r2SCAN+U+rVV10 predicts that Fe2Sb2O(CO2)2F14 (space group P1) has a modulus of elasticity in shear of 8 GPa and a Young's modulus E of 20 GPa.
DFT (r2SCAN) gives V3ZnB8 (space group P6/mmm) a calculated E_g of 0.00 eV.